Q: What does r²SCAN+rVV10 give for NbSe₂Br₂ (P1̄, triclinic)?
A: The average QTAIM charge of Nb is 1.64 e, the average QTAIM charge of Se is -0.26 e and the average QTAIM charge of Br is -0.56 e.

Q: What does r²SCAN give for Ca2PuZrN4 (P2/m)?
A: The average QTAIM charge of Ca is 1.44 e, the average QTAIM charge of Pu is 1.98 e, the average QTAIM charge of Zr is 2.29 e and the average QTAIM charge of N is -1.79 e.

Task: estimate the r²SCAN result for Ba₂LaNbO₆ (I4/m, tetragonal).
Answer: average QTAIM charge of Ba 1.58 e, average QTAIM charge of La 2.09 e, average QTAIM charge of Nb 2.87 e and average QTAIM charge of O -1.35 e

Task: estimate the r²SCAN result for Rb₂ZnCl₂F₂ (I4/mmm, tetragonal).
Answer: average QTAIM charge of Rb 0.87 e, average QTAIM charge of Zn 1.37 e, average QTAIM charge of Cl -0.72 e and average QTAIM charge of F -0.83 e

Task: estimate the r²SCAN result for Fe₃Pt₄Cu₂ (C2/m, monoclinic).
Answer: average QTAIM charge of Fe 0.78 e, average QTAIM charge of Pt -0.71 e and average QTAIM charge of Cu 0.24 e

Task: estimate the r²SCAN result for V₂W₂Mo₃ (C2/m, monoclinic).
Answer: average QTAIM charge of V 0.68 e, average QTAIM charge of W -0.52 e and average QTAIM charge of Mo -0.10 e

Task: estimate the r²SCAN+rVV10 result for Sr₂SnAs₂ (P4/mbm, tetragonal).
Answer: average QTAIM charge of Sr 1.38 e, average QTAIM charge of Sn -0.41 e and average QTAIM charge of As -1.17 e

Task: estimate the r²SCAN result for Ti₃Fe₂Pd₂As₄ (Pm, monoclinic).
Answer: average QTAIM charge of Ti 1.44 e, average QTAIM charge of Fe 0.16 e, average QTAIM charge of Pd -0.47 e and average QTAIM charge of As -0.93 e

Task: estimate the r²SCAN result for AgZr2S4 (Fd-3m).
Answer: average QTAIM charge of Ag 0.49 e, average QTAIM charge of Zr 2.09 e and average QTAIM charge of S -1.17 e

Task: estimate the r²SCAN+rVV10 result for KNiPS4 (P42/mnm).
Answer: average QTAIM charge of K 0.85 e, average QTAIM charge of Ni 0.60 e, average QTAIM charge of P 1.60 e and average QTAIM charge of S -0.76 e

Task: estimate the r²SCAN result for CaPd₄CuSn₂ (R3̄m, rhombohedral).
Answer: average QTAIM charge of Ca 1.40 e, average QTAIM charge of Pd -0.64 e, average QTAIM charge of Cu 0.24 e and average QTAIM charge of Sn 0.45 e

Q: What does r²SCAN give for CaCdAsH (R-3m)?
A: The average QTAIM charge of Ca is 1.49 e, the average QTAIM charge of Cd is 0.43 e, the average QTAIM charge of As is -1.34 e and the average QTAIM charge of H is -0.58 e.

Task: estimate the r²SCAN result for Cu₃Sb₂ (Ibam, orthorhombic).
Answer: average QTAIM charge of Cu -0.02 e and average QTAIM charge of Sb 0.03 e

Q: What does r²SCAN+rVV10 give for KInH (R3̄m, rhombohedral)?
A: The average QTAIM charge of K is 0.77 e, the average QTAIM charge of In is -0.18 e and the average QTAIM charge of H is -0.60 e.

Q: What does r²SCAN+rVV10 give for Rb2NaSrCl5 (Cmc21)?
A: The average QTAIM charge of Rb is 0.86 e, the average QTAIM charge of Na is 0.87 e, the average QTAIM charge of Sr is 1.62 e and the average QTAIM charge of Cl is -0.84 e.

Q: What does r²SCAN give for ordered Hf₀.₅Ti₀.₅VGe (I4mm, tetragonal)?
A: The average QTAIM charge of Hf is 1.38 e, the average QTAIM charge of Ti is 1.26 e, the average QTAIM charge of V is 0.48 e and the average QTAIM charge of Ge is -1.79 e.

Q: What does r²SCAN give for MnNb₃Se₆ (P6₃22, hexagonal)?
A: The average QTAIM charge of Mn is 1.17 e, the average QTAIM charge of Nb is 1.42 e and the average QTAIM charge of Se is -0.90 e.

Q: What does r²SCAN+rVV10 give for Ba₃Pt₂Sb₃ (Cmcm, orthorhombic)?
A: The average QTAIM charge of Ba is 1.24 e, the average QTAIM charge of Pt is -1.18 e and the average QTAIM charge of Sb is -0.45 e.

Q: What does r²SCAN give for Y₄AgZnAl₂ (R3̄m, rhombohedral)?
A: The average QTAIM charge of Y is 1.47 e, the average QTAIM charge of Ag is -1.40 e, the average QTAIM charge of Zn is -1.20 e and the average QTAIM charge of Al is -1.64 e.

Task: estimate the r²SCAN result for Er₂MoO₆ (C2/c, monoclinic).
Answer: average QTAIM charge of Er 2.24 e, average QTAIM charge of Mo 2.81 e and average QTAIM charge of O -1.21 e

Task: estimate the r²SCAN result for Ag3Au12Sn (P4/mmm).
Answer: average QTAIM charge of Ag 0.30 e, average QTAIM charge of Au -0.14 e and average QTAIM charge of Sn 0.83 e

Q: What does r²SCAN+rVV10 give for C24H26O6S2 (P-1)?
A: The average QTAIM charge of C is 0.08 e, the average QTAIM charge of H is 0.12 e, the average QTAIM charge of O is -1.27 e and the average QTAIM charge of S is 1.28 e.

Task: estimate the r²SCAN result for Li2Au2GaGe (P-6m2).
Answer: average QTAIM charge of Li 0.88 e, average QTAIM charge of Au -1.09 e, average QTAIM charge of Ga 0.34 e and average QTAIM charge of Ge 0.09 e

Q: What does r²SCAN give for Zr₂AlGe₃ (Amm2, orthorhombic)?
A: The average QTAIM charge of Zr is 1.35 e, the average QTAIM charge of Al is 0.68 e and the average QTAIM charge of Ge is -1.13 e.